{"compound": "porous carbon-doped oxide (SiCOH) with a methyl-to-silicon ratio of 2:3 (Si27C18O45H54 supercell)", "system": "reaction Si-O + HF → Si-F + H-O of one molecule with one Si-O bond, one bond chosen for a low TS, 1.62 Å long, coordination 3 O + 1 C at the attacked Si and 2 Si at the leaving O, angle at that O 136°", "method": "transition-state theory on r2SCAN+rVV10", "remark": "not checked against measurements; the glass is a bond-switching model; the highest of 2 saddles; no tunnelling or back reaction", "pre-exponential factor including the ZPE term at 900 °C (log10 of the value in s⁻¹)": 12.1}
{"compound": "organosilicate glass (SiCOH) with one methyl group to each Si (modelled as Si22C22O33H66)", "system": "reaction Si-CH3 + HCl → Si-Cl + CH4 of one molecule with one Si-CH3 bond, at one 1.85 Å bond picked for a low transition state, with the attacked Si bonded to 2 O and 2 C, and the leaving C to 3 H and 1 Si at angles of 111°, 111° and 113° to the bond", "method": "transition-state theory on r2SCAN+rVV10", "remark": "not checked against measurements; the glass is a bond-switching model; no tunnelling or back reaction", "pre-exponential factor including the ZPE term at 25 °C (log10 of the value in s⁻¹)": 12.3, "decadic logarithm of the rate coefficient in s⁻¹ for a molecule in the site neighbouring the bond at 400 °C": 1.2, "log10(r/s⁻¹) for the per-bond rate r at 400 °C and an equilibrium gas pressure of 1 bar": -3.6, "pre-exponential factor including the ZPE term at 400 °C (log10 of the value in s⁻¹)": 12.4, "decadic logarithm of the rate coefficient in s⁻¹ for a molecule in the site neighbouring the bond at 900 °C": 6.0, "log10(r/s⁻¹) for the per-bond rate r at 900 °C and an equilibrium gas pressure of 1 bar": 0.4}
{"compound": "vitreous SiO2", "system": "reaction Si-O + CH3OH → Si-OCH3 + H-O of one molecule with one Si-O bond, scission of a representative 1.63 Å bond, with 4 O around the attacked silicon and 2 Si subtending 126° at the leaving oxygen", "method": "transition-state theory on r2SCAN+rVV10", "remark": "not checked against measurements; a learned potential made the glass; the highest of 2 saddles; no tunnelling or back reaction", "pre-exponential factor including the ZPE term at 900 °C (log10 of the value in s⁻¹)": 12.7}
{"compound": "hydrogenated amorphous silicon carbonitride (a-SiCN:H, 39 at.% H, Si36N22C28H54 cell)", "system": "reaction Si-N + HCl → Si-Cl + H-N of one molecule with one Si-N bond, one typical site, r(Si–N) = 1.77 Å, CN of attacked Si = 3 N + 1 C, CN of leaving N = 3 Si, θ(Si–N–Si) = 118°, 122° from the reacting bond", "method": "transition-state theory on r2SCAN+rVV10", "remark": "not checked against measurements; the glass is a bond-switching model; the highest of 2 saddles; the molecule is no longer intact at the start; rough, as the saddle's unstable mode wasn't resolved; no tunnelling or back reaction", "pre-exponential factor including the ZPE term at 25 °C (log10 of the value in s⁻¹)": 12.4, "decadic logarithm of the rate coefficient in s⁻¹ for a molecule in the site neighbouring the bond at 400 °C": 6.4, "pre-exponential factor including the ZPE term at 400 °C (log10 of the value in s⁻¹)": 12.5, "decadic logarithm of the rate coefficient in s⁻¹ for a molecule in the site neighbouring the bond at 900 °C": 9.0, "pre-exponential factor including the ZPE term at 900 °C (log10 of the value in s⁻¹)": 12.5}
{"compound": "Si-rich a-SiN:H with 13 at.% H (Si52N56H16 model)", "system": "reaction Si-H + H2O → Si-OH + H2 of one molecule with one Si-H bond, at one 1.49 Å bond picked as typical, with the attacked Si bonded to 1 H, 1 N and 2 Si, and the leaving H to 1 Si", "method": "transition-state theory on r2SCAN+rVV10", "remark": "not checked against measurements; the glass is a bond-switching model; no tunnelling or back reaction", "pre-exponential factor including the ZPE term at 900 °C (log10 of the value in s⁻¹)": 11.9}
{"compound": "a-SiC:H with 42 at.% H (modeled as Si40C44H60)", "system": "reaction Si-CH3 + NH3 → Si-NH2 + CH4 of one molecule with one Si-CH3 bond, at one typical 1.88 Å bond of the attacked SiC4 unit, leaving-group C attached to 3 H and 1 Si, its other bonds at 106°, 108° and 120° to this one", "method": "transition-state theory on r2SCAN+rVV10", "remark": "not checked against measurements; the glass is a bond-switching model; no tunnelling or back reaction", "pre-exponential factor including the ZPE term at 25 °C (log10 of the value in s⁻¹)": 14.5, "decadic logarithm of the rate coefficient in s⁻¹ for a molecule in the site neighbouring the bond at 400 °C": -5.7, "log10(r/s⁻¹) for the per-bond rate r at 400 °C and an equilibrium gas pressure of 1 bar": -13.7, "pre-exponential factor including the ZPE term at 400 °C (log10 of the value in s⁻¹)": 13.4, "decadic logarithm of the rate coefficient in s⁻¹ for a molecule in the site neighbouring the bond at 900 °C": 2.1, "log10(r/s⁻¹) for the per-bond rate r at 900 °C and an equilibrium gas pressure of 1 bar": -5.5}
{"compound": "a-SiOCN containing 11 at.% H (Si40O40N18C10H14 cell)", "system": "reaction Si-C + H2 → Si-H + H-C of one molecule with one Si-C bond, at one 1.83 Å bond picked as typical, with the attacked Si bonded to 1 O, 1 N and 2 C, and the leaving C to 4 Si at angles of 105°, 107° and 117° to the bond", "method": "transition-state theory on r2SCAN+rVV10", "remark": "not checked against measurements; the glass is a bond-switching model; other bonds change too; no tunnelling or back reaction", "pre-exponential factor including the ZPE term at 25 °C (log10 of the value in s⁻¹)": 8.9, "decadic logarithm of the rate coefficient in s⁻¹ for a molecule in the site neighbouring the bond at 400 °C": -15.2, "log10(r/s⁻¹) for the per-bond rate r at 400 °C and an equilibrium gas pressure of 1 bar": -17.7, "pre-exponential factor including the ZPE term at 400 °C (log10 of the value in s⁻¹)": 9.2, "decadic logarithm of the rate coefficient in s⁻¹ for a molecule in the site neighbouring the bond at 900 °C": -4.9, "log10(r/s⁻¹) for the per-bond rate r at 900 °C and an equilibrium gas pressure of 1 bar": -7.5}
{"compound": "amorphous silicon oxycarbide with 9% C and no H (modelled as Si42C10O64)", "system": "reaction Si-C + NH3 → Si-NH2 + H-C of one molecule with one Si-C bond, at one 2.05 Å bond picked for a low transition state, with the attacked Si bonded to 2 O and 2 C, and the leaving C to 4 Si at angles of 100°, 101° and 113° to the bond", "method": "transition-state theory on r2SCAN+rVV10", "remark": "not checked against measurements; the glass is a bond-switching model; no tunnelling or back reaction", "pre-exponential factor including the ZPE term at 25 °C (log10 of the value in s⁻¹)": 14.3, "decadic logarithm of the rate coefficient in s⁻¹ for a molecule in the site neighbouring the bond at 400 °C": 6.1, "log10(r/s⁻¹) for the per-bond rate r at 400 °C and an equilibrium gas pressure of 1 bar": 2.2, "pre-exponential factor including the ZPE term at 400 °C (log10 of the value in s⁻¹)": 13.2, "decadic logarithm of the rate coefficient in s⁻¹ for a molecule in the site neighbouring the bond at 900 °C": 8.8, "log10(r/s⁻¹) for the per-bond rate r at 900 °C and an equilibrium gas pressure of 1 bar": 3.2}
{"compound": "phosphosilicate glass (P/Si molar ratio 0.125, simulated as Si32P4O74)", "system": "reaction P-O + HF → P-F + H-O of one molecule with one P-O bond, one reaction site chosen for a low transition state: 1.58 Å bond, attacked P 4-fold coordinated by O, leaving O linked to 1 P and 1 Si at 137° from the bond", "method": "transition-state theory on r2SCAN+rVV10", "remark": "not checked against measurements; the glass is a bond-switching model; other bonds change too; the highest of 2 saddles; the H passes by way of another atom; a higher saddle may lie on the way; no tunnelling or back reaction", "pre-exponential factor including the ZPE term at 25 °C (log10 of the value in s⁻¹)": 11.9, "decadic logarithm of the rate coefficient in s⁻¹ for a molecule in the site neighbouring the bond at 400 °C": 1.7, "log10(r/s⁻¹) for the per-bond rate r at 400 °C and an equilibrium gas pressure of 1 bar": 0.4, "pre-exponential factor including the ZPE term at 400 °C (log10 of the value in s⁻¹)": 11.9, "decadic logarithm of the rate coefficient in s⁻¹ for a molecule in the site neighbouring the bond at 900 °C": 6.0, "log10(r/s⁻¹) for the per-bond rate r at 900 °C and an equilibrium gas pressure of 1 bar": 2.5}
{"compound": "borophosphosilicate glass (BPSG) with 3 B and 2 P atoms per 14 Si atoms (Si28B6P4O75 cell)", "system": "reaction B-O + NH3 → B-NH2 + H-O of one molecule with one B-O bond, single representative site, bond length 1.37 Å, bond angle 138° at the leaving O, nearest neighbors 3 O for the attacked B and 1 B and 1 Si for the leaving O", "method": "transition-state theory on r2SCAN+rVV10", "remark": "not checked against measurements; the glass is a bond-switching model; no tunnelling or back reaction", "pre-exponential factor including the ZPE term at 25 °C (log10 of the value in s⁻¹)": 15.5, "decadic logarithm of the rate coefficient in s⁻¹ for a molecule in the site neighbouring the bond at 400 °C": 2.1, "log10(r/s⁻¹) for the per-bond rate r at 400 °C and an equilibrium gas pressure of 1 bar": -2.1, "pre-exponential factor including the ZPE term at 400 °C (log10 of the value in s⁻¹)": 14.3, "decadic logarithm of the rate coefficient in s⁻¹ for a molecule in the site neighbouring the bond at 900 °C": 7.0, "log10(r/s⁻¹) for the per-bond rate r at 900 °C and an equilibrium gas pressure of 1 bar": 1.0}
{"compound": "hydrogenated amorphous silicon nitride (SiN:H) with 20% H (modelled as Si44N62H26)", "system": "reaction Si-H + CH3OH → Si-OCH3 + H2 of one molecule with one Si-H bond, at one 1.48 Å bond picked as typical, with the attacked Si bonded to 1 H and 3 N, and the leaving H to 1 Si", "method": "transition-state theory on r2SCAN+rVV10", "remark": "not checked against measurements; the glass is a bond-switching model; no tunnelling or back reaction", "pre-exponential factor including the ZPE term at 900 °C (log10 of the value in s⁻¹)": 13.3}
{"compound": "fluorosilicate glass (SiOF) with 7% F (modelled as Si36F8O68)", "system": "reaction Si-O + H2 → Si-H + H-O of one molecule with one Si-O bond, at one 1.63 Å bond picked for a low product, with the attacked Si bonded to 4 O, and the leaving O to 2 Si at an angle of 123° to the bond", "method": "transition-state theory on r2SCAN+rVV10", "remark": "not checked against measurements; the glass is a bond-switching model; no tunnelling or back reaction", "pre-exponential factor including the ZPE term at 25 °C (log10 of the value in s⁻¹)": 11.7, "decadic logarithm of the rate coefficient in s⁻¹ for a molecule in the site neighbouring the bond at 400 °C": -5.4, "log10(r/s⁻¹) for the per-bond rate r at 400 °C and an equilibrium gas pressure of 1 bar": -10.4, "pre-exponential factor including the ZPE term at 400 °C (log10 of the value in s⁻¹)": 11.6, "decadic logarithm of the rate coefficient in s⁻¹ for a molecule in the site neighbouring the bond at 900 °C": 1.7, "log10(r/s⁻¹) for the per-bond rate r at 900 °C and an equilibrium gas pressure of 1 bar": -3.1}
{"compound": "vitreous InGaZnO4", "system": "reaction Ga-O + H2 → Ga-H + H-O of one molecule with one Ga-O bond, single representative site, bond length 2.01 Å, nearest neighbors 5 O for the attacked Ga and 2 Ga and 2 Zn for the leaving O, whose other bonds lie at 89°, 106° and 126° to the breaking bond", "method": "transition-state theory on r2SCAN+rVV10", "remark": "not checked against measurements; a learned potential made the glass; other bonds change too; reducing the cations instead may be far more favourable; no tunnelling or back reaction", "pre-exponential factor including the ZPE term at 25 °C (log10 of the value in s⁻¹)": 13.3, "pre-exponential factor including the ZPE term at 400 °C (log10 of the value in s⁻¹)": 13.1, "pre-exponential factor including the ZPE term at 900 °C (log10 of the value in s⁻¹)": 13.0}
{"compound": "vitreous GeS2", "system": "reaction Ge-S + H2O → Ge-OH + H-S of one molecule with one Ge-S bond, scission of a representative 2.26 Å bond, with 4 S around the attacked germanium and 2 Ge subtending 82° at the leaving sulfur", "method": "transition-state theory on r2SCAN+rVV10", "remark": "not checked against measurements; a learned potential made the glass; no tunnelling or back reaction", "pre-exponential factor including the ZPE term at 900 °C (log10 of the value in s⁻¹)": 11.9}
{"compound": "amorphous SiO2 with one OH group to six Si (modelled as Si36O75H6)", "system": "reaction Si-O + NH3 → Si-NH2 + H-O of one molecule with one Si-O bond, at one 1.61 Å bond picked as typical, with the attacked Si bonded to 4 O, and the leaving O to 2 Si at an angle of 156° to the bond", "method": "transition-state theory on r2SCAN+rVV10", "remark": "not checked against measurements; the glass is a bond-switching model; no tunnelling or back reaction", "pre-exponential factor including the ZPE term at 25 °C (log10 of the value in s⁻¹)": 12.9, "decadic logarithm of the rate coefficient in s⁻¹ for a molecule in the site neighbouring the bond at 400 °C": -1.8, "log10(r/s⁻¹) for the per-bond rate r at 400 °C and an equilibrium gas pressure of 1 bar": -6.4, "pre-exponential factor including the ZPE term at 400 °C (log10 of the value in s⁻¹)": 12.0, "decadic logarithm of the rate coefficient in s⁻¹ for a molecule in the site neighbouring the bond at 900 °C": 3.7, "log10(r/s⁻¹) for the per-bond rate r at 900 °C and an equilibrium gas pressure of 1 bar": -1.5}
{"compound": "x = 1.75 composition of a-SiOₓ modeled by Si40O70", "system": "reaction Si-O + NH3 → Si-NH2 + H-O of one molecule with one Si-O bond, single 1.63 Å bond picked for low TS energy, attacked Si 4-fold coordinated by O, leaving O 2-fold coordinated by Si, bond angle at that O 140°", "method": "transition-state theory on r2SCAN+rVV10", "remark": "not checked against measurements; the glass is a bond-switching model; no tunnelling or back reaction", "pre-exponential factor including the ZPE term at 25 °C (log10 of the value in s⁻¹)": 14.8, "decadic logarithm of the rate coefficient in s⁻¹ for a molecule in the site neighbouring the bond at 400 °C": 5.8, "log10(r/s⁻¹) for the per-bond rate r at 400 °C and an equilibrium gas pressure of 1 bar": 1.9, "pre-exponential factor including the ZPE term at 400 °C (log10 of the value in s⁻¹)": 13.6, "decadic logarithm of the rate coefficient in s⁻¹ for a molecule in the site neighbouring the bond at 900 °C": 8.8, "log10(r/s⁻¹) for the per-bond rate r at 900 °C and an equilibrium gas pressure of 1 bar": 3.5}